Calculated properties

Mo₃PtB₄ [Pmmm], +1% [100] uniaxial strain by r2SCAN meta-GGA → volume 10.4 Å³ per atom